decomposition of chemisorbed or physisorbed CH3O to surface-bound HCHO and H on N/Ti-terminated TiN(100) by harmonic transition-state theory on r2SCAN+rVV10//rev-vdW-DF2 (remark: the same calculation in rev-vdW-DF2 missed its lab check on barriers) -> decadic logarithm of the forward rate coefficient in s⁻¹ at 200 °C -5.7, decadic logarithm of the forward rate coefficient in s⁻¹ at 300 °C -2.8, decadic logarithm of the forward rate coefficient in s⁻¹ at 400 °C -0.7, log10 of the reverse rate coefficient in s⁻¹ per surface site at 300 °C, for unit coverages of the reacting species 7.1
surface reaction MoCl(ads) → Mo(ads) + Cl(ads) on Mo(111) by harmonic transition-state theory on rev-vdW-DF2 (remark: this method missed its lab check on barriers) -> decadic logarithm of the forward rate coefficient in s⁻¹ at 200 °C 8.5, decadic logarithm of the forward rate coefficient in s⁻¹ at 300 °C 9.2, decadic logarithm of the forward rate coefficient in s⁻¹ at 400 °C 9.7, log10 of the reverse rate coefficient in s⁻¹ per surface site at 300 °C, for unit coverages of the reacting species 10.1
surface reaction CH3N_ads → CH2N_ads + H_ads on single-crystal Cu(111) by harmonic transition-state theory on rev-vdW-DF2 (remark: this method missed its lab check on barriers) -> decadic logarithm of the forward rate coefficient in s⁻¹ at 200 °C 2.7, decadic logarithm of the forward rate coefficient in s⁻¹ at 300 °C 4.5, decadic logarithm of the forward rate coefficient in s⁻¹ at 400 °C 5.7, log10 of the reverse rate coefficient in s⁻¹ per surface site at 300 °C, for unit coverages of the reacting species 5.8
surface reaction HF(ads) → F(ads) + H(ads) on Rh(111) by harmonic transition-state theory on r2SCAN+rVV10//rev-vdW-DF2 (remark: the same calculation in rev-vdW-DF2 missed its lab check on barriers; the slab's lower magnetic state isn't used) -> decadic logarithm of the forward rate coefficient in s⁻¹ at 200 °C 7.8, decadic logarithm of the forward rate coefficient in s⁻¹ at 300 °C 8.5, decadic logarithm of the forward rate coefficient in s⁻¹ at 400 °C 9.0, log10 of the reverse rate coefficient in s⁻¹ per surface site at 300 °C, for unit coverages of the reacting species 5.6, log10 of the reactive sticking probability at 300 °C -2.8
MoO2Cl2* + H* → MoO2Cl* + HCl* on the Mo/N-terminated β-Mo2N(001) surface by harmonic transition-state theory on rev-vdW-DF2 (remark: this method missed its lab check on barriers; probably too high; only an estimate, as no saddle converged) -> log10 of the site-normalized forward rate constant in s⁻¹ at unit coverages, 200 °C -11.7, log10 of the site-normalized forward rate constant in s⁻¹ at unit coverages, 300 °C -7.0, log10 of the site-normalized forward rate constant in s⁻¹ at unit coverages, 400 °C -3.7, log10 of the reverse rate coefficient in s⁻¹ per surface site at 300 °C, for unit coverages of the reacting species 12.0
the reaction CHCC* → CH* + C2* on Ni(111) by harmonic transition-state theory on optB88-vdW//rev-vdW-DF2 (remark: the same calculation in rev-vdW-DF2 missed its lab check on barriers) -> decadic logarithm of the forward rate coefficient in s⁻¹ at 200 °C 0.7, decadic logarithm of the forward rate coefficient in s⁻¹ at 300 °C 2.9, decadic logarithm of the forward rate coefficient in s⁻¹ at 400 °C 4.4, log10 of the reverse rate coefficient in s⁻¹ per surface site at 300 °C, for unit coverages of the reacting species 4.8
the reaction Nb(CH3)3Cl2* + SiCl3* → Nb(CH3)3Cl* + SiCl4* on Si-terminated NbSi2(10-12) by harmonic transition-state theory on optB88-vdW//rev-vdW-DF2 (remark: the same calculation in rev-vdW-DF2 missed its lab check on barriers; the surface itself rearranges; only an estimate, as no saddle converged) -> log10 of the site-normalized forward rate constant in s⁻¹ at unit coverages, 200 °C -1.4, log10 of the site-normalized forward rate constant in s⁻¹ at unit coverages, 300 °C 1.2, log10 of the site-normalized forward rate constant in s⁻¹ at unit coverages, 400 °C 3.1, log10 of the reverse rate coefficient in s⁻¹ per surface site at 300 °C, for unit coverages of the reacting species 4.9
the reaction CH2NH2* → CH2* + NH2* on Al/Rh-terminated RhAl(110) by harmonic transition-state theory on optB88-vdW//rev-vdW-DF2 (remark: the same calculation in rev-vdW-DF2 missed its lab check on barriers) -> decadic logarithm of the forward rate coefficient in s⁻¹ at 200 °C 2.2, decadic logarithm of the forward rate coefficient in s⁻¹ at 300 °C 4.2, decadic logarithm of the forward rate coefficient in s⁻¹ at 400 °C 5.6, log10 of the reverse rate coefficient in s⁻¹ per surface site at 300 °C, for unit coverages of the reacting species 4.7
reaction Ni(tmeda)Cl* → Ni(tmeda)* + Cl* on Ni-terminated δ-Ni2Si(100) (axes b < a < c), tmeda: tetramethylethylenediamine by harmonic transition-state theory on RPBE//rev-vdW-DF2 -> decadic logarithm of the forward rate coefficient in s⁻¹ at 200 °C 12.5, decadic logarithm of the forward rate coefficient in s⁻¹ at 300 °C 12.5, decadic logarithm of the forward rate coefficient in s⁻¹ at 400 °C 12.4, log10 of the reverse rate coefficient in s⁻¹ per surface site at 300 °C, for unit coverages of the reacting species 8.7
SiH3N(CH3)2(ads) → SiH2N(CH3)2(ads) + H(ads) on Si-terminated Mo5Si3(110) by harmonic transition-state theory on rev-vdW-DF2 (remark: this method missed its lab check on barriers; no saddle was found on the path) -> decadic logarithm of the forward rate coefficient in s⁻¹ at 200 °C 13.0, decadic logarithm of the forward rate coefficient in s⁻¹ at 300 °C 13.1, decadic logarithm of the forward rate coefficient in s⁻¹ at 400 °C 13.1, log10 of the reverse rate coefficient in s⁻¹ per surface site at 300 °C, for unit coverages of the reacting species 7.1, log10 of the reactive sticking probability at 300 °C 0.0
surface reaction SiCl(CH3)3_ads → Si(CH3)3_ads + Cl_ads on single-crystal Ir(111) by harmonic transition-state theory on rev-vdW-DF2 (remark: this method missed its lab check on barriers) -> decadic logarithm of the forward rate coefficient in s⁻¹ at 200 °C 3.7, decadic logarithm of the forward rate coefficient in s⁻¹ at 300 °C 5.2, decadic logarithm of the forward rate coefficient in s⁻¹ at 400 °C 6.2, log10 of the reverse rate coefficient in s⁻¹ per surface site at 300 °C, for unit coverages of the reacting species -0.3, log10 of the reactive sticking probability at 300 °C -5.7
CCCC* → 2 C2* on the Si-terminated (112) surface of tetragonal WSi2 by harmonic transition-state theory on optB88-vdW//rev-vdW-DF2 (remark: the same calculation in rev-vdW-DF2 missed its lab check on barriers; the saddle has no imaginary mode on a rigid slab; the surface itself rearranges) -> decadic logarithm of the forward rate coefficient in s⁻¹ at 200 °C -4.7, decadic logarithm of the forward rate coefficient in s⁻¹ at 300 °C -1.5, decadic logarithm of the forward rate coefficient in s⁻¹ at 400 °C 0.9, log10 of the reverse rate coefficient in s⁻¹ per surface site at 300 °C, for unit coverages of the reacting species 5.0
reaction of adsorbed cyclo[CCHCHCHCHCH] with adsorbed O to adsorbed cyclo[CCCHCHCHCH] and OH on Ru(10-15) by harmonic transition-state theory on optB88-vdW//rev-vdW-DF2 (remark: the same calculation in rev-vdW-DF2 missed its lab check on barriers) -> log10 of the site-normalized forward rate constant in s⁻¹ at unit coverages, 200 °C -3.4, log10 of the site-normalized forward rate constant in s⁻¹ at unit coverages, 300 °C -0.5, log10 of the site-normalized forward rate constant in s⁻¹ at unit coverages, 400 °C 1.5, log10 of the reverse rate coefficient in s⁻¹ per surface site at 300 °C, for unit coverages of the reacting species 3.2
the reaction CH3F* → CH3* + F* on Ru/Si-terminated CsCl-type RuSi(110) by harmonic transition-state theory on optB88-vdW//rev-vdW-DF2 (remark: the same calculation in rev-vdW-DF2 missed its lab check on barriers) -> decadic logarithm of the forward rate coefficient in s⁻¹ at 200 °C 3.7, decadic logarithm of the forward rate coefficient in s⁻¹ at 300 °C 5.3, decadic logarithm of the forward rate coefficient in s⁻¹ at 400 °C 6.4, log10 of the reverse rate coefficient in s⁻¹ per surface site at 300 °C, for unit coverages of the reacting species -4.8, log10 of the reactive sticking probability at 300 °C -7.0
CHCHCHCHCO* + O* → CCHCHCHCO* + OH* step on the (0001) surface of Co by harmonic transition-state theory on rev-vdW-DF2 (remark: this method missed its lab check on barriers) -> log10 of the site-normalized forward rate constant in s⁻¹ at unit coverages, 200 °C 1.8, log10 of the site-normalized forward rate constant in s⁻¹ at unit coverages, 300 °C 3.8, log10 of the site-normalized forward rate constant in s⁻¹ at unit coverages, 400 °C 5.3, log10 of the reverse rate coefficient in s⁻¹ per surface site at 300 °C, for unit coverages of the reacting species 5.3
elementary step *Hf(NH2)I4 → *Hf(HI)(NH)I3 on the Hf/N-terminated (100) surface of HfN by harmonic transition-state theory on optB88-vdW//rev-vdW-DF2 (remark: the same calculation in rev-vdW-DF2 missed its lab check on barriers; the program warned about an electronic state) -> decadic logarithm of the forward rate coefficient in s⁻¹ at 200 °C -1.2, decadic logarithm of the forward rate coefficient in s⁻¹ at 300 °C 1.5, decadic logarithm of the forward rate coefficient in s⁻¹ at 400 °C 3.4, log10 of the reverse rate coefficient in s⁻¹ at 300 °C 11.7